Computed values

| Compound | Symmetry | Functional | net magnetization [μ_B/atom] |
|---|---|---|---|
| Ru5Ta3B2 | P4/mbm | r2SCAN meta-GGA | 0.0 |